Calculated properties

| formula | case | method | remark | ω_harm [cm^-1] |
|---|---|---|---|---|
| OH-terminated α-cristobalite SiO2(101) with 4.9 single Si-OH groups per nm² | band of the bend of OH bonded to Si (mixed with the Si-O stretch of OH bonded to Si; motion of the slab's own bonds; the higher in wavenumber of 2 such; one mode per cell) at the reacting site before the step O-SiMe3* + AlMe2(OiPr) → O-AlMe(OiPr)* + SiMe4 (earlier: SiMe3(NMe2) binds at O-H and loses NMe2 as HNMe2), supercell cross-section 1.6 nm² | r2SCAN+rVV10 | such values missed their lab check in r2SCAN+rVV10 | 981 |